Computed values

We ran ωB97M-V/C-PCM//B3LYP-D4 on the aqueous oxidation of the Si-Ge bond of Si(OH)2-Ge on an edge of a ten-atom cage cut from silicon and capped with H, as on a (100) face, with Si elsewhere (a cluster model of SiGe) by peracetic acid (multistep oxidation in 1 M etchant with 3 extra explicit solvent waters) (remark: this method missed its lab check; the change with temperature is unreliable; ωB97M-V's barriers for Ge and SiGe are far above those from measured etch rates) and found that its log10 of the Eyring rate per bond in s⁻¹ (80 °C, 1 mol/L of etchant) is -1.0.
We ran r2SCAN+rVV10 on initially bare α-quartz SiO2(0001), closed by siloxane bridges, after adsorbing 7.0 HCl per nm² (1.44 nm² cell) (remark: a rebuilt layer, which a real surface needn't reach) and found that its number of broken back bonds in the cell is 20.
When the band of the torsion of OH bonded to Ga (mixed with the skeletal bend at Si bonded to four O; Ga-O stretch of O bonded to Ga and Si; 2 modes per cell) at the reacting site after the step O-H* + Si(OEt)4 → O-Si(OEt)3* + EtOH on a-InGaZnO4 terminated by OH at an areal density of 6.9 nm⁻² (computational cell 1.2 nm² in area) is calculated with r2SCAN+rVV10 (remark: one small patch, and a learned potential made the glass; the product may have lower forms), the share of the named motion in the band is 33 %.
We ran harmonic transition-state theory on RPBE//rev-vdW-DF2 on the reaction cyclo[CCHCHCHCH]* → cyclo[CCCHCHCH]* + H* on Mo/N-terminated β-Mo2N(001) and found that its log10 of the forward rate constant in s⁻¹ (200 °C) is 8.3, its log10 of the forward rate constant in s⁻¹ (300 °C) is 9.2, its log10 of the forward rate constant in s⁻¹ (400 °C) is 9.8 and its log10 of the backward rate constant in s⁻¹ (300 °C, per site at unit coverages) is 7.4.
We ran PBEsol on r2SCAN geometries on the model's 22 Al atoms bonded to five O in the amorphous Al2O3 in a stack of amorphous Al2O3 sandwiched between TaN(001) electrodes (remark: atoms' shifts narrowly missed their lab check; one small model of the interface; the stack has a lower, rebuilt form; the shift's zero is unsure by a few tenths of an eV; the frozen core made Al's shifts 12% off in test molecules) and found that its mean initial-state Al 2p binding-energy shift (relative to the mean line 3 to 5.5 Å from the metal in the amorphous Al2O3) is 0.06 eV, its lowest initial-state Al 2p binding-energy shift (relative to the mean line 3 to 5.5 Å from the metal in the amorphous Al2O3) is -0.84 eV and its highest initial-state Al 2p binding-energy shift (relative to the mean line 3 to 5.5 Å from the metal in the amorphous Al2O3) is 0.62 eV.
We ran HSE06//r2SCAN+rVV10 on the reaction OH(surface) + HCl(g) → Cl(surface) + H2O(g) on Si(111) with a full OH monolayer on the surface Si atoms, after 0.9 nm⁻² of the OH have been replaced by Cl (periodic surface cell, 1.15 nm² in area) (remark: r2SCAN+rVV10 missed its lab check on metals) and found that its mean reaction energy (from zero up to this coverage) is -0.18 eV.
We ran r2SCAN+rVV10 on a gallium dangling bond back-bonded to three nitrogen atoms near the interface of SiO2 on polar Al0.25Ga0.75N faces (0.6 Å into the Al0.25Ga0.75N from interface 1, the metal face, (0001), of Al0.25Ga0.75N against SiO2, total charge 0, reaction: among the atoms of Ga-H + H2O, a step that breaks Ga-H and O-H and forms Ga-O and H-H) (remark: one path at one site in one model; a more direct path may be much lower; not checked against measurements) and found that its energy of the transition state relative to the neutral passivated site alone and H2O in the gas is -1.48 eV.
We ran HSE06 on r2SCAN geometries on an In atom (with a share of the trapped electrons; neighbours O at 2.18, 2.18, 2.18 and 2.31 Å; nearest metal In at 2.84 Å; 3.67 Å from the defect) at an O vacancy holding one H (charge -1; as H on metal; the missing O was bonded to 1 In, 1 Ga and 1 Zn; nearest metals Zn at 1.9 Å, Ga at 1.9 Å, In at 2.2 Å, Ga at 3.2 Å and In at 3.7 Å) in a-InGaZnO (In:Ga:Zn = 3:2:1) (remark: such values missed their lab check, which had only other elements; a learned potential made the glass; metals trap two of the electrons, and in HSE06 such forms are almost never as stable as charge +1) and found that its quadrupole coupling C_Q of ¹¹⁵In is -268 MHz and its field-gradient asymmetry η is 0.32.
We ran r²SCAN on Rh on Ni's site in NiSi2 in Fm-3m (remark: not checked against measurements) and found that its solution energy (against bulk Rh and bulk Ni) is -0.73 eV.
We ran r²SCAN on an O atom (neighbours Ga at 1.83 Å (which has 4 O), Zn at 1.95 Å (4 O), Zn at 1.98 Å (4 O); 2.85 Å from the defect) at an O vacancy with one H 3.9 Å away (charge -1; as H on metal; the missing O was bonded to 1 In, 2 Ga and 1 Zn; the metals nearest to the vacant site are Zn at 1.5 Å, Ga at 1.8 Å, Ga at 2.1 Å, Zn at 2.6 Å and In at 3.6 Å) in amorphous In-Ga-Zn oxide (In:Ga:Zn = 2:3:1) (remark: not checked against measurements; a learned potential made the glass; metals trap two of the electrons, and in HSE06 such forms are almost never as stable as charge +1; without the cell's charged background, about 0.2 eV higher per unit of positive charge; with the core hole its sign may differ) and found that its initial-state O 1s binding-energy shift (relative to its element's mean in the defect-free film) is -0.34 eV and its initial-state O 1s binding-energy shift (relative to the same atom without the defect) is -0.96 eV.
We ran r²SCAN on a Zn atom (bonded to 4 O at 1.95 to 1.98 Å) in In-Zn-O in the amorphous phase (In:Zn at. ratio 1:5) (quenched, defect-free, sample ID 6) (remark: such values missed their lab check; a learned potential made the glass) and found that its quadrupole coupling C_Q of ⁶⁷Zn is 8.1 MHz and its field-gradient asymmetry η is 0.41.
We ran optB88-vdW//rev-vdW-DF2 on the reaction Si3H8* → SiH3SiH2* + SiH3* on Si-terminated CoSi2(111) precovered with 1.3 iPr-amd per nm² (1.49 nm² cell, iPr-amd: N,N'-diisopropylacetamidinate) (remark: the same calculation in rev-vdW-DF2 missed its lab check on clean surfaces' barriers; a lower path, on which other bonds change too, may exist; only an estimate, as no saddle converged; the clean surface's cell may differ in width) and found that its energy of the transition state less that on the clean surface, both relative to the gas is 0.06 eV.